Simulation summary

[r2SCAN] Ru2SrS4O2 [C2], ε_biax = -1% in the (001) plane: density of states within about 0.2 eV of the Fermi energy = 0.508 states/eV per atom, strain-induced change in total energy = 2.049 meV atom⁻¹, mean biaxial stress (tension positive) = -1.684 GPa
[PBEsol] strontium nitride fluoride [Fd-3m]: orientationally averaged electronic relative permittivity ε_r,∞ = 4.798, directionally averaged long-wavelength refractive index = 2.190, birefringence Δn (n_e − n_o) = 0.000
[r2SCAN] HgCdSeTe [I212121]: VRH shear modulus G = 14.03 GPa, E_Hill = 38.11 GPa, ν (Hill average) = 0.358, polycrystalline P-wave velocity = 3.082 km/s, polycrystalline transverse sound velocity = 1.449 km/s, elastic Debye temperature θ_D = 152.5 K
[r2SCAN] Ir4CuPd5 [P2/m]: average bond length from Pd to its 12 closest atoms = 2.731 Å, average bond length from Cu to its 12 closest atoms = 2.718 Å
[rVV10] VSeBr [P2_1/m]: V/N = 23.5 Å³ per atom
[LDA] Ru2ZrSc [Fm-3m]: formation energy per atom = -0.65 eV atom⁻¹
[HSE06] YLaO2H2 [P-4m2], 1/1 superlattice: formation energy per atom = -2.34 eV atom⁻¹
[HSE06+D3(BJ)] copper(I) dicyanamide [Cmcm]: theoretical E_g (direct) = 3.946 eV
[PET-MAD-S 1.6 (machine-learned potential)] AlMo2 [I4/mcm]: second-order elastic constant C44 = 122.2 GPa, ν (Hill average) = 0.256, polycrystalline P-wave velocity = 6.526 km/s, polycrystalline transverse sound velocity = 3.735 km/s, elastic Debye temperature θ_D = 498.1 K
[PET-OMat-S (machine-learned potential)] La4SiGeS2 [I-4m2]: bulk elastic modulus = 64 GPa
[TM] Sn2Hf2Se5S3 [Cm] (remark: doubtful: it includes the strain energy of another functional's geometry): formation energy per atom = -0.99 eV atom⁻¹
[PBEsol0] boron monosulfide [P-3m1]: theoretical E_g (direct) = 4.921 eV
[PBEsol] NaRb5H6 [P-62m]: orientationally averaged electronic relative permittivity ε_r,∞ = 3.077, directionally averaged long-wavelength refractive index = 1.754, birefringence Δn (n_e − n_o) = 0.032
[PBEsol] ZnBe2MgS4 [P-42m], ε_biax = -1% in the (001) plane: strain-induced change in total energy = 1.193 meV atom⁻¹, mean biaxial stress (tension positive) = -1.119 GPa
[MACE-MPA-0 (machine-learned potential)] ZnSr2AsSb [P2_1/m]: VRH shear modulus G = 15.75 GPa, E_Hill = 40.18 GPa, largest normal-mode wavenumber at the simulation cell's Brillouin-zone center = 247.2 cm⁻¹, ν (Hill average) = 0.275, polycrystalline P-wave velocity = 3.331 km/s, polycrystalline transverse sound velocity = 1.855 km/s
[PET-OMat-S (machine-learned potential)] Zn4W2Ti5Zr [I4/mmm]: VRH shear modulus G = 47.12 GPa, E_Hill = 125.0 GPa, second-order elastic constant C11 = 217.0 GPa, second-order elastic constant C12 = 65.55 GPa, second-order elastic constant C13 = 95.36 GPa, second-order elastic constant C33 = 146.0 GPa
[DD-RSH-CAM] RhAsSe [P213]: theoretical bandgap energy = 1.44 eV
[PBEsol] AlIn4As5 [I-4]: V/N = 27.0 Å³ per atom
[PBEsol] ZrIrCu [Cmcm], at 20 GPa: minimum optical phonon frequency ω_min at the Γ point (imaginary modes negative) = 96.27 cm⁻¹
[PBEsol] AgInAs2 [P2/m] (remark: doubtful): avg. Fermi velocity v_F = 7.215 10⁵ m/s
[SG4] Ga2CdZn3P2N8 [P1]: direction-averaged hole mass m_h (harmonic mean) = 1.049 m0
[MACE-MPA-0 (machine-learned potential)] Zr2ZnGe [P4/mmm] (remark: without LO-TO splitting): maximum zone-center phonon frequency (no LO-TO splitting) = 206 cm⁻¹
[HSE06] InZn3O4 [I-42m]: density of states within about 0.2 eV of the Fermi energy = 0.115 states/eV per atom
[LDA] Sn2Ge3Se2Te3 [Cm] (remark: doubtful: the gap is so narrow that the bands may be crossed or inverted): theoretical bandgap energy = 0.06 eV
[HISS] lead(IV) sulfide [R-3m], in the SnS2 lattice: theoretical E_g (direct) = 1.038 eV
[RPA@r²SCAN] In2GeS [R-3m]: formation energy per atom = -0.18 eV atom⁻¹
[HSE06] Rb4PdPtH4 [Cmmm]: theoretical bandgap energy = 1.78 eV
[mBJ] Hg2Mg2TeSe3 [Fmm2]: direction-averaged hole mass m_h (harmonic mean) = 0.392 m0
[CAM-B3LYP] Cd4HgS5 [I-4m2]: theoretical bandgap energy = 4.19 eV
[PBEsol] AuZnKSe2 [Cmme]: electron effective mass = 0.30 m0
[mBEEF] Mo3Ti3Ge2Si [P-62m], -1% uniaxial strain parallel to [0001]: V/N = 15.0 Å³ per atom
[PBEsol] Cd4CsP3 [P4/mmm]: theoretical E_g (direct) = 0.433 eV